First-principles data

HSE06 (partly with r2SCAN force constants) + T-matrix and Boltzmann transport predicts that Ge on Si's site in 4H-SiC in P63mc (4H polytype, hexagonal (h) Si site, neutral, averaged over directions) (remark: the same calculation in r2SCAN missed its lab check) has a lattice thermal conductivity at 300 K (1e17 defects/cm³) of 470 W/(m K), a lattice thermal conductivity at 300 K (1e18 defects/cm³) of 460 W/(m K), a lattice thermal conductivity at 300 K (1e19 defects/cm³) of 394 W/(m K), a lattice thermal conductivity at 300 K (1e20 defects/cm³) of 236 W/(m K) and a lattice thermal conductivity at 300 K (1e21 defects/cm³) of 103 W/(m K).